Calculated properties

Calculations on Ta₄VRu₃ (space group P4/mmm) with r²SCAN+rVV10 yield a highest ν_NQR(⁵¹V) of 0.90 MHz.